Simulation summary

We ran r2SCAN+rVV10//rev-vdW-DF2 on the reaction Ir(MeCp)(chd)* → Ir(MeCp)* + chd* on Ir(211) precovered with 5.5 H per nm² (1.82 nm² cell, chd: 1,3-cyclohexadiene) (remark: the same calculation in rev-vdW-DF2 missed its lab check on clean surfaces' barriers) and found that its apparent activation energy relative to the gas-phase reactant is -3.86 eV.
When the reaction CH3OH* → CH2OH* + H* on Mo(110) precovered with 1.7 C6H6 per nm² (1.75 nm² cell) is calculated with rev-vdW-DF2 (remark: this method missed its lab check on clean surfaces' barriers; any barrier to entering the layer is left out), the apparent activation energy relative to the gas-phase reactant is -0.09 eV.
We ran RPBE//rev-vdW-DF2 on the reaction Ru(CH2CHCH2)2(cod)* → Ru(CH2CHCH2)(CH2CCH2)(cod)* + H* on Ru(0001) precovered with 7.5 NH per nm² (1.59 nm² cell, cod: 1,5-cyclooctadiene) (remark: the layer has a lower arrangement that the search missed; any barrier to entering the layer is left out) and found that its apparent activation energy relative to the gas-phase reactant is 2.16 eV.
We ran rev-vdW-DF2 on the elementary step SiH3N(CH3)2* → SiH2N(CH3)2* + H* on the F-precovered (5.1 per nm²) Si-terminated PtSi(011) surface, axes b < a < c (supercell area of 1.58 nm²) (remark: this method missed its lab check on clean surfaces' barriers; the surface itself rearranges; the layer rearranges into a higher form than its reference, and a lower one may exist; any barrier to entering the layer is left out; DFT didn't follow the whole path) and found that its apparent activation energy relative to the gas-phase reactant is -0.30 eV.
When the reaction Cu(Me-amd)* → Cu* + Me-amd* on Al-terminated θ-CuAl2(001) precovered with 15.7 Al per nm² (1.46 nm² cell, Me-amd: N,N'-dimethylacetamidinate) is calculated with RPBE//rev-vdW-DF2, the apparent activation energy relative to the gas-phase reactant is -3.15 eV.
We ran RPBE//rev-vdW-DF2 on the splitting of surface-bound SiI3CH3 into surface-bound CH3 and SiI3 on the Si-terminated (210) face of HfSi (b shortest, a longest) (remark: it probably has a faster way to split; only an estimate, as no saddle converged) and found that its apparent activation energy relative to the gas-phase reactant is 0.28 eV.
When the reaction Ti(N(CH3)2)3(Cp)* → Ti(N(CH3)2)2(Cp)* + N(CH3)2* on Si-terminated C54-TiSi2(111) precovered with 7.7 CH3 per nm² (supercell area of 1.82 nm²) is calculated with RPBE//rev-vdW-DF2 (remark: the barrier may be too high, as the path starts above the reactants' lowest state; the surface itself rearranges; the layer rearranges into a higher form than its reference, and a lower one may exist), the apparent activation energy relative to the gas-phase reactant is 3.92 eV.
We ran RPBE//rev-vdW-DF2 on the reaction AlH3(N(CH3)3)* → AlH2(N(CH3)3)* + H* on Al-terminated Al3Ti(110) precovered with 3.6 N(CH3)2 per nm² (supercell area of 1.4 nm²) (remark: the layer rearranges into a higher form than its reference, and a lower one may exist; any barrier to entering the layer is left out) and found that its apparent activation energy relative to the gas-phase reactant is 1.18 eV.